{"formula": "Si(100)-(2×1), with one H on each dimer atom", "case": "reaction Si-H* + SiHCl3 → Si-SiHCl2* + HCl (ligand exchange on a hydrogen-ended surface), 1.18 nm² cell", "xc": "transition-state theory on ωB97M-V//r2SCAN+rVV10 with a CCSD(T) cluster correction", "remark": "not checked against measurements", "log10 of the rate in s⁻¹ per unoccupied site for gas-phase reactant at 1 Torr crossing the barrier at 100 °C": -22.7, "log10 of the rate in s⁻¹ per unoccupied site for gas-phase reactant at 1 Torr crossing the barrier at 200 °C": -17.5, "log10 of the rate in s⁻¹ per unoccupied site for gas-phase reactant at 1 Torr crossing the barrier at 300 °C": -14.1, "log10 of the rate in s⁻¹ per unoccupied site for gas-phase reactant at 1 Torr crossing the barrier at 400 °C": -11.7, "common logarithm of the rate constant in s⁻¹ for the adsorbed reactant to cross the barrier at 100 °C": -15.6, "common logarithm of the rate constant in s⁻¹ for the adsorbed reactant to cross the barrier at 200 °C": -9.6}
{"formula": "α-cristobalite SiO2(101) with 4.9 single silanols per nm²", "case": "reaction O-Mo(NtBu)2(NMe2)* + H2O → O-Mo(NtBu)(NHtBu)(NMe2)(OH)* (addition across a double bond; following O-H* + Mo(NtBu)2(NMe2)2 → O-Mo(NtBu)2(NMe2)* + HNMe2; the grafted Mo is bonded to one O of the surface), 1.63 nm² cell", "xc": "transition-state theory on r2SCAN+rVV10", "remark": "not checked against measurements", "log10 of the rate in s⁻¹ per unoccupied site for gas-phase reactant at 1 Torr crossing the barrier at 100 °C": -6.4, "log10 of the rate in s⁻¹ per unoccupied site for gas-phase reactant at 1 Torr crossing the barrier at 200 °C": -4.6, "log10 of the rate in s⁻¹ per unoccupied site for gas-phase reactant at 1 Torr crossing the barrier at 300 °C": -3.4, "log10 of the rate in s⁻¹ per unoccupied site for gas-phase reactant at 1 Torr crossing the barrier at 400 °C": -2.6, "common logarithm of the rate constant in s⁻¹ for the adsorbed reactant to cross the barrier at 100 °C": 0.2, "common logarithm of the rate constant in s⁻¹ for the adsorbed reactant to cross the barrier at 200 °C": 2.5}
{"formula": "β-Si3N4(0001) terminated with 6.0 NH2/nm² and 6.0 NH/nm²", "case": "etch step (*N)2(*NH)Si(NH2) + HF(g) → (*N)2(*NH)SiF + NH3(g) (HF replacing NH2), cell area 1.50 nm²", "xc": "transition-state theory on r2SCAN+rVV10", "remark": "this method missed its lab check on barriers", "base-10 logarithm of the forward rate per unoccupied site in s⁻¹, from the gas at 1 Torr, 250 °C": -0.5, "base-10 logarithm of the forward rate per unoccupied site in s⁻¹, from the gas at 1 Torr, 600 °C": 0.7, "lg(k/s⁻¹) at 25 °C, reactant already adsorbed": -5.6, "lg(k/s⁻¹) at 250 °C, reactant already adsorbed": 2.2, "lg(k/s⁻¹) at 600 °C, reactant already adsorbed": 6.3}
{"formula": "(100) germanium with a 2×1 dimer reconstruction and every dimer atom singly Cl-terminated", "case": "etch step (*Ge)2(*GeCl)GeCl + H2O(g) → (*Ge)2GeCl(OH) + *GeHCl (H2O breaking the Ge-Ge dimer bond), in-plane cell area of 1.28 nm²", "xc": "transition-state theory on RPBE//r2SCAN+rVV10", "remark": "r2SCAN+rVV10 missed its lab check on barriers", "log10 of the forward rate per vacant site (s⁻¹) from the gas at a reactant partial pressure of 1 Torr and 25 °C": -27.0, "log10 of the forward rate per vacant site (s⁻¹) from the gas at a reactant partial pressure of 1 Torr and 250 °C": -14.7, "log10 of the forward rate per vacant site (s⁻¹) from the gas at a reactant partial pressure of 1 Torr and 600 °C": -7.9}
{"formula": "bare GaAs(001)-β2(2×4)", "case": "reaction Al(CH3)3(g) → Al(CH3)2* + CH3* (dissociative adsorption) at the two atoms of one dimer (bare As and bare As), upper dimer, 2.55 nm² supercell", "xc": "transition-state theory on rev-vdW-DF2//r2SCAN+rVV10", "remark": "r2SCAN+rVV10 missed its lab check on barriers; a higher saddle may lie on the way", "log10 of the rate in s⁻¹ per unoccupied site for gas-phase reactant at 1 Torr crossing the barrier at 400 °C": -5.8, "log10 of the rate in s⁻¹ per unoccupied site for gas-phase reactant at 1 Torr crossing the barrier at 550 °C": -4.6, "log10 of the rate in s⁻¹ per unoccupied site for gas-phase reactant at 1 Torr crossing the barrier at 700 °C": -3.7, "common logarithm of the rate constant in s⁻¹ for the adsorbed reactant to cross the barrier at 400 °C": 1.3, "common logarithm of the rate constant in s⁻¹ for the adsorbed reactant to cross the barrier at 550 °C": 3.5, "common logarithm of the rate constant in s⁻¹ for the adsorbed reactant to cross the barrier at 700 °C": 5.0}
{"formula": "4H-polytype SiC, (000-1) surface with bilayer steps, remaining dangling bonds terminated by H", "case": "reaction SiH3CH3(g) → SiH2CH3* + H* (dissociative adsorption) at two neighbouring atoms of a step's edge (bare Si and bare Si), surface supercell of 2.62 nm²", "xc": "transition-state theory on HSE06-D3(BJ)//r2SCAN+rVV10", "remark": "r2SCAN+rVV10 missed its lab check on barriers; a barrierless path may exist; a spin crossing wasn't calculated; a structure isn't fully relaxed; its electronic state is in doubt", "log10 of the rate in s⁻¹ per unoccupied site for gas-phase reactant at 1 Torr crossing the barrier at 1100 °C": 3.6, "log10 of the rate in s⁻¹ per unoccupied site for gas-phase reactant at 1 Torr crossing the barrier at 1350 °C": 3.6, "log10 of the rate in s⁻¹ per unoccupied site for gas-phase reactant at 1 Torr crossing the barrier at 1600 °C": 3.5}
{"formula": "(2×1) phase of H-capped Si(001)", "case": "reaction SnCl2(g) + H* → SnHCl2* (insertion in a surface bond) at a surface Ge atom next to Si, simulation cell of area 2.36 nm²", "xc": "transition-state theory on HSE06-D3(BJ)//r2SCAN+rVV10", "remark": "not checked against measurements", "log10 of the gas-surface reaction rate per available site (s⁻¹) at a reactant partial pressure of 1 Torr and 400 °C": -3.7, "log10 of the gas-surface reaction rate per available site (s⁻¹) at a reactant partial pressure of 1 Torr and 600 °C": -2.4, "log10 of the gas-surface reaction rate per available site (s⁻¹) at a reactant partial pressure of 1 Torr and 800 °C": -1.6, "log10 of the gas-surface reaction rate per available site (s⁻¹) at a reactant partial pressure of 1 Torr and 1000 °C": -1.0, "lg(k/s⁻¹) for passage over the barrier from the adsorbed state at 400 °C": 1.9, "lg(k/s⁻¹) for passage over the barrier from the adsorbed state at 600 °C": 4.4}
{"formula": "Si0.75Ge0.25(001) 2×1, Cl-covered, strained to Si, −1.0%", "case": "reaction GeH4(g) + Cl* → H* + GeH3Cl(g) (exchange with a surface group; the two bonds swap partners) at a surface Si atom, surface supercell of 2.36 nm²", "xc": "transition-state theory on HSE06-D3(BJ)//r2SCAN+rVV10", "remark": "not checked against measurements; one random arrangement of the alloy", "log10 of the rate in s⁻¹ per unoccupied site for gas-phase reactant at 1 Torr crossing the barrier at 400 °C": -7.7, "log10 of the rate in s⁻¹ per unoccupied site for gas-phase reactant at 1 Torr crossing the barrier at 600 °C": -5.2, "log10 of the rate in s⁻¹ per unoccupied site for gas-phase reactant at 1 Torr crossing the barrier at 800 °C": -3.6, "log10 of the rate in s⁻¹ per unoccupied site for gas-phase reactant at 1 Torr crossing the barrier at 1000 °C": -2.4}
{"formula": "clean NiO(100) surface", "case": "etch step *Ni + *OH + HBr(g) → *Ni-Br + H2O(g) (HBr turning OH into H2O; once the site has reacted with 1 HBr), cell area 1.38 nm²", "xc": "transition-state theory on ωB97M-V//r2SCAN+rVV10", "remark": "not checked against measurements; a barrierless path may exist; no Hubbard U", "base-10 logarithm of the forward rate per unoccupied site in s⁻¹, from the gas at 1 Torr, 25 °C": -2.6, "base-10 logarithm of the forward rate per unoccupied site in s⁻¹, from the gas at 1 Torr, 250 °C": -0.3, "base-10 logarithm of the forward rate per unoccupied site in s⁻¹, from the gas at 1 Torr, 600 °C": 1.1, "lg(k/s⁻¹) at 25 °C, reactant already adsorbed": -1.8, "lg(k/s⁻¹) at 250 °C, reactant already adsorbed": 4.6, "lg(k/s⁻¹) at 600 °C, reactant already adsorbed": 8.0}
{"formula": "a-Al2O3 surface, F surface density 7.2 nm⁻²", "case": "ligand transfer F* + HCl → Cl* + HF, which hands Cl to a top Al atom (originally bonded to 2 O and 2 F), cell area 1.11 nm²", "xc": "transition-state theory on RPBE//r2SCAN+rVV10", "remark": "r2SCAN+rVV10 missed its lab check on barriers; a lower path may exist; one patch of a glass that a learned potential made; the barrier may be largely the molecule's release from another site; the products lie above the transition state; the surface is metastable, as it has a lower form", "base-10 logarithm of the forward rate per unoccupied site in s⁻¹, from the gas at 1 Torr, 150 °C": -2.7, "base-10 logarithm of the forward rate per unoccupied site in s⁻¹, from the gas at 1 Torr, 250 °C": -1.7, "base-10 logarithm of the forward rate per unoccupied site in s⁻¹, from the gas at 1 Torr, 350 °C": -1.0, "lg(k/s⁻¹) at 150 °C, reactant already adsorbed": 5.4, "lg(k/s⁻¹) at 250 °C, reactant already adsorbed": 6.7}
{"formula": "a-InGaZnO4 with 6.9 OH/nm²", "case": "etch step *Ga + *OH + HF(g) → *Ga-F + H2O(g) (HF turning OH into H2O, with its F going to Ga), cell area 1.16 nm²", "xc": "transition-state theory on rev-vdW-DF2//r2SCAN+rVV10", "remark": "not checked against measurements; one patch of a glass that a learned potential made; the barrier may be largely the molecule's release from another site; the products lie above the transition state; the surface is metastable, as it has a lower form", "base-10 logarithm of the forward rate per unoccupied site in s⁻¹, from the gas at 1 Torr, 600 °C": 4.3, "lg(k/s⁻¹) at 25 °C, reactant already adsorbed": 6.7, "lg(k/s⁻¹) at 250 °C, reactant already adsorbed": 8.9, "lg(k/s⁻¹) at 600 °C, reactant already adsorbed": 10.1}
{"formula": "fluorinated monoclinic HfO2(-111) surface at a F coverage of 18.3 nm⁻²", "case": "ligand transfer F* + SiCl2(CH3)2 → Cl* + SiFCl(CH3)2, which hands Cl to a top Hf atom (originally bonded to 5 F and 3 O), cell area 1.31 nm²", "xc": "transition-state theory on ωB97M-V//r2SCAN+rVV10", "remark": "r2SCAN+rVV10 missed its lab check on barriers; a lower path may exist; the starting site has a lower form; the surface is metastable, as it has a lower form", "base-10 logarithm of the forward rate per unoccupied site in s⁻¹, from the gas at 1 Torr, 150 °C": -9.6, "base-10 logarithm of the forward rate per unoccupied site in s⁻¹, from the gas at 1 Torr, 250 °C": -7.7, "base-10 logarithm of the forward rate per unoccupied site in s⁻¹, from the gas at 1 Torr, 350 °C": -6.4, "lg(k/s⁻¹) at 150 °C, reactant already adsorbed": -4.2, "lg(k/s⁻¹) at 250 °C, reactant already adsorbed": -1.2, "lg(k/s⁻¹) at 350 °C, reactant already adsorbed": 0.9}
{"formula": "H-terminated AlN(0001)", "case": "reaction SiH4(g) + H* → SiH3* + H2(g) (exchange with a surface group; the molecule's H atom bonds to the surface group's H atom, and the rest of the molecule stays on the surface) at a surface Al atom, H coverage of 3/4 monolayer, surface supercell of 1.00 nm²", "xc": "transition-state theory on r2SCAN+rVV10", "remark": "not checked against measurements", "log10 of the rate in s⁻¹ per unoccupied site for gas-phase reactant at 1 Torr crossing the barrier at 1100 °C": 2.3, "log10 of the rate in s⁻¹ per unoccupied site for gas-phase reactant at 1 Torr crossing the barrier at 1350 °C": 2.5, "log10 of the rate in s⁻¹ per unoccupied site for gas-phase reactant at 1 Torr crossing the barrier at 1600 °C": 2.7, "common logarithm of the rate constant in s⁻¹ for the adsorbed reactant to cross the barrier at 1100 °C": 8.0, "common logarithm of the rate constant in s⁻¹ for the adsorbed reactant to cross the barrier at 1350 °C": 8.6, "common logarithm of the rate constant in s⁻¹ for the adsorbed reactant to cross the barrier at 1600 °C": 9.1}
{"formula": "diamond (111) (H-terminated apart from the reacting site)", "case": "reaction C2H2(g) → C2H2* (addition to dangling bonds; one C atom bonds to the bare site) at a bare C atom, next to an H-covered C atom, in-plane cell area 0.88 nm²", "xc": "transition-state theory on ωB97M-V//r2SCAN+rVV10", "remark": "r2SCAN+rVV10 missed its lab check on barriers", "log10 of the rate in s⁻¹ per unoccupied site for gas-phase reactant at 1 Torr crossing the barrier at 700 °C": 2.3, "log10 of the rate in s⁻¹ per unoccupied site for gas-phase reactant at 1 Torr crossing the barrier at 900 °C": 2.5, "log10 of the rate in s⁻¹ per unoccupied site for gas-phase reactant at 1 Torr crossing the barrier at 1100 °C": 2.7}